[HSEsol] MgLaCuP2 (P3m1): calculated bandgap energy = 0.99 eV
[BEEF-vdW] YNiAs (P-6m2): electronic density of states near the Fermi level (within about 0.2 eV) = 0.508 states/eV per atom, ⟨v_F⟩ = 4.010 10⁵ m/s
[r2SCAN meta-GGA] K2InBiBr6 (R3): enthalpy of formation = -1.40 eV atom⁻¹
[HSEsol] Zr3In2Zn (P4/mmm): electronic density of states near the Fermi level (within about 0.2 eV) = 0.510 states/eV per atom
[r²SCAN+rVV10] Mg2MnHgTe4 (P3m1) (remark: not the ground state): total magnetic moment per atom = 0.62 μB per atom
[r2SCAN meta-GGA] In2GaNSb2 (P3m1), under biaxial strain of +1.5% in the (11-20) plane: unit cell dimension a = 4.182 Å, c-axis lattice parameter = 10.62 Å, theoretical density = 5.833 g/cc, mean NN distance = 2.425 Å, shortest Sb–neighbor distance in the first coordination shell = 2.593 Å, longest Sb bond length in the first coordination shell = 2.914 Å
[r2SCAN meta-GGA] MgMnNi2C (P4/mmm) (remark: not the ground state; doubtful): Hill shear modulus = 69.72 GPa, VRH Young's modulus = 180.4 GPa, single-crystal elastic constant C11 = 285.8 GPa, single-crystal elastic constant C12 = 107.1 GPa, single-crystal elastic constant C13 = 67.13 GPa, single-crystal elastic constant C33 = 266.4 GPa
[HSE06 hybrid DFT] TaVSi2P2 (P4mm): K_0 = 188 GPa
[GGA-PBEsol] K2C4N4IBr (C2/m): effective mass of electrons = 1.57 mₑ
[r2SCAN meta-GGA] Mg2AgZn2Hg (C2/m): cell volume per atom = 18.2 Å^3/atom
[GGA-PBEsol] GdInO3 (R-3c): enthalpy of formation = -2.46 eV atom⁻¹
[r2SCAN meta-GGA] HgMg3SeTe3 (P3m1): effective mass of electrons = 0.13 mₑ